With PBEsol, we obtain for an ultrathin sheet of In<sub>2</sub>Te<sub>3</sub> (lattice fixed to that of Sb<sub>2</sub>Te<sub>3</sub>) an ionization energy of 4.78 eV.
Calculations on an ultrathin sheet of GeSb<sub>2</sub>Se<sub>2</sub>Te<sub>2</sub> with LDA (remark: doubtful) yield an ionization energy of 5.33 eV.
Calculations on an ultrathin sheet of Bi<sub>2</sub>SeTe<sub>2</sub> with r2SCAN yield an ionization energy of 5.71 eV.
With PBE+SOC, we obtain for an ultrathin sheet of InSbSTe<sub>2</sub> (lattice fixed to that of BiSbSTe<sub>2</sub>) (remark: doubtful) an ionization energy of 5.45 eV.
With PBEsol, we obtain for an ultrathin sheet of SnBi<sub>2</sub>Te<sub>4</sub> (lattice fixed to that of GeBi<sub>2</sub>Te<sub>4</sub>) an ionization energy of 4.86 eV.
With r2SCAN, we obtain for an ultrathin sheet of Bi<sub>3</sub>SbS<sub>6</sub> (remark: doubtful) an ionization energy of 6.34 eV.
With HSE06@PBE, we obtain for an ultrathin sheet of In<sub>4</sub>Se<sub>3</sub>S (biaxial in-plane strain ε = +2%) (remark: doubtful) an ionization energy of 6.31 eV.
Calculations on a sheet of Ge2NBr with HSE06@PBE yield an ionization energy of 5.14 eV.
With r²SCAN+rVV10, we obtain for an ultrathin sheet of GeBiSbS<sub>4</sub> (biaxial in-plane strain ε = +0.5%) (remark: doubtful) an ionization energy of 5.89 eV.
Calculations on an ultrathin sheet of CdCl<sub>2</sub> (uniaxial strain of +3% in the sheet plane, transverse to the shortest primitive vector) with LDA yield an ionization energy of 8.14 eV.
Calculations on a sheet of In2GaSe2S with HSE06@PBE yield an ionization energy of 6.51 eV.
With r2SCAN, we obtain for an ultrathin sheet of In<sub>2</sub>GaBi<sub>3</sub>S<sub>9</sub> (remark: doubtful) an ionization energy of 6.43 eV.
With rev-vdW-DF2, we obtain for an ultrathin sheet of WMoSeTe<sub>3</sub> (remark: doubtful) an ionization energy of 4.75 eV.
With LDA, we obtain for a sheet of In6Se5S (-2.4% biaxial strain in its plane) an ionization energy of 6.35 eV.
With HSE06@PBE, we obtain for an ultrathin sheet of Ba<sub>2</sub>SnGeSe<sub>4</sub> (lattice fixed to that of Ba<sub>2</sub>SnGeS<sub>4</sub>) (remark: doubtful) an ionization energy of 2.77 eV.
With PW91, we obtain for an ultrathin sheet of ScSbSe<sub>2</sub>Te (remark: doubtful) an ionization energy of 4.82 eV.